Si on Ru's site in amorphous Ru70Ta30, mean over sites | r2SCAN (remark: not checked against measurements; a learned potential made the glass; sites were chosen for an easy hop of the host's atom) | binding energy to a neighbouring Ru vacancy (positive if they attract): 0.12 eV | barrier to hop into a neighbouring Ru vacancy: 0.36 eV
an isolated pair of neutral C and I atoms, lowest electronic state found, head-on collision, by centre-of-mass energy | scalar-relativistic Hartree-Fock (remark: not checked against measurements) | distance of closest approach (at 1 eV): 1.678 Å | distance of closest approach (at 3 eV): 1.577 Å | distance of closest approach (at 10 eV): 1.398 Å | distance of closest approach (at 30 eV): 1.187 Å | distance of closest approach (at 100 eV): 0.909 Å | distance of closest approach (at 300 eV): 0.659 Å
Si–Ge bond cleavage in SiH₂(OH)-Ge(SiH₃)₃ (a cluster model of SiGe) by HF in aqueous solution, with 3 extra explicit water molecules and 1 M etchant, via an associative route | LC-ωPBE-D3(BJ)/SMD//B3LYP-D4 (remark: this method missed its lab check; in ωB97M-V/SMD it lies below a neighboring minimum, so is no barrier from that side; the vibrations don't confirm a saddle) | Gibbs energy of the second transition state relative to the separated reactants (Si-Ge breaks, 25 °C): 65.5 kJ/mol
clean Si(100)-p(2×2) surface with asymmetric dimers, surface Si atom (bonded to 4 Si, and to Al of the adsorbate; 1.7 Å below the adsorbate-free surface's top heavy atom) beside intact adsorbed AlHMe2, θ = 0.85 nm⁻² | r2SCAN+rVV10 (remark: at best metastable, as a reacted form is lower) | shortest bond length Si-Si: 2.36 Å | longest bond length Si-Si: 2.47 Å | bond length Si-Al (to the adsorbate): 2.42 Å
wurtzite AlN with Gd on 41.7% of the cation sites, stress-free, one quasi-random Al28Gd20N48 cell, lowest unconstrained path found for polarization reversal in 48 formula units | r2SCAN+rVV10 (remark: 4f levels left out) | volume per cation site (at the transition state): 27.24 Å³ | c/a ratio (at the transition state): 1.536 | computed band gap (at the transition state): 2.23 eV
surface reaction CHCHCHC_ads → CCHCHC_ads + H_ads on single-crystal Rh(111) | optB88-vdW//rev-vdW-DF2 (remark: not checked against measurements) | reaction energy (each species adsorbed separately): -0.21 eV
conversion of AlCl* + H* to Al* + HCl* over the molybdenum (321) surface | r2SCAN+rVV10//rev-vdW-DF2 (remark: the same calculation in rev-vdW-DF2 missed its lab check; no saddle, and the path may rise further; the top lies below the separated reactants or products) | energy of the proposed path's top above the separately adsorbed reactants: 2.09 eV
W(110) (clean surface), inhibitor layer of HCOOH (bound by HCOOH → CHO2* + ½ H2), 1.48 nm² of surface per supercell | rev-vdW-DF2//r2SCAN+rVV10 (remark: r2SCAN+rVV10 missed its lab check on layers' densities and losses; its electronic state is in doubt; the full layer is bonded otherwise than a lone molecule) | saturation coverage (until sites run out or further molecules gain over 1.8 eV less than the first): 7.4 molecules per nm²
clean p(2×2) Ge(100) with tilted (buckled) surface dimers and adsorbed TiCl₄, adsorbed as the whole molecule, 0.78 per square nanometre | r2SCAN+rVV10 | net Bader charge on the adsorbate: -0.47 e | vacuum level shift on adsorption: 0.46 eV
transition state of the gas-phase silylation Pt(MeCp)(CH3)3 + SiH4 → Pt(SiH3)(CH3)3 + MeCpH, singlet path; MeCpH: 1-methylcyclopentadiene | ωB97X-D3(BJ) | Pt-C distance (breaking bond): 2.22 Å | Pt-C Mayer bond order (breaking bond): 0.88 | H-Si distance (breaking bond): 2.06 Å | H-Si Mayer bond order (breaking bond): 0.28 | Pt-Si distance (forming bond): 2.44 Å | Pt-Si Mayer bond order (forming bond): 0.63
w-aluminum nitride, Li_{Al}-C_{N} pair, minimum-energy configuration at every charge state | HSE06 (remark: not checked against measurements) | change in formation energy at a hydrostatic volume change of -1.5% (charge -2, Fermi level at the valence band top): 149 meV | change in formation energy at a hydrostatic volume change of +1.5% (charge -2, Fermi level at the valence band top): -156 meV | change in formation energy at -2% biaxial strain in the (001) plane (charge -2, Fermi level at the valence band top): 799 meV | change in formation energy at +2% biaxial strain in the (001) plane (charge -2, Fermi level at the valence band top): -870 meV | change in formation energy at -1% strain under uniaxial stress along [100] (charge -2, Fermi level at the valence band top): 153 meV | change in formation energy at +1% strain under uniaxial stress along [100] (charge -2, Fermi level at the valence band top): -158 meV
a-Si₃N₄ surface bearing 4.3 NH₂ groups and 4.3 NH groups per nm², MoCl5 adsorbed on a full inhibitor layer of pinacolborane (bound by HBpin + H* → BC6H12O2* + H2; 1.7 per nm²), 1.16 nm² of surface per supercell | transition-state theory on optB88-vdW//r2SCAN+rVV10 (remark: not checked against measurements; one patch of a glass that a learned potential made; the slab has a lower form; with estimated vibrations) | Arrhenius activation energy of molecular desorption (400 °C): 0.95 eV | log10 of the rate constant of molecular desorption in s⁻¹ (250 °C): 7.3 | log10 of the rate constant of molecular desorption in s⁻¹ (400 °C): 9.4 | log10 of the rate constant of molecular desorption in s⁻¹ (550 °C): 10.7
β-silicon carbide, V_{C}-V_{C} pair, minimum-energy configuration at every charge state | r2SCAN (remark: not checked against measurements) | transition level above valence band (+2/+1): 0.97 eV | pressure coefficient of the transition level's height above the valence band (+2/+1): -5 meV/GPa | pressure coefficient of the transition level's depth below the conduction band (+2/+1): 2 meV/GPa
Si0.5Ge0.5(100)-(2×1), with one H on each dimer atom, reaction Si-H* + SiH3Me → Si-SiH2Me* + H2 (SiH3Me = methylsilane), 1.22 nm² cell, gas at 10 Pa | transition-state theory on r2SCAN+rVV10 (remark: this method missed its lab check on sticking probabilities; one random arrangement of the alloy; other bonds change too; with estimated vibrations) | log10 of the net rate per site in s⁻¹, ignoring competing reactions (150 °C): -22.9 | log10 of the net rate per site in s⁻¹, ignoring competing reactions (250 °C): -18.3 | log10 of the net rate per site in s⁻¹, ignoring competing reactions (350 °C): -15.1 | log10 of the net rate per site in s⁻¹, ignoring competing reactions (450 °C): -12.8
AlN (wurtzite), In content 25% of cation sites, fully relaxed Al₃₆In₁₂N₄₈ supercell, one special quasi-random structure | HSE06 (remark: not checked against measurements) | lattice constant a: 3.208 Å | lattice constant c: 5.156 Å
the gas-phase dissociative ionization e⁻ + CF3CH2OCF2CHF2 → CHF2CFOCH2CF3 + F⁺ + 2 e⁻, parent molecule: 1,1,2,2-tetrafluoroethyl 2,2,2-trifluoroethyl ether | B2GP-PLYP-D3(BJ)//ωB97X-D3(BJ) (remark: this method's mean absolute error is over its lab check's limit) | thermochemical threshold energy at 0 K: 22.50 eV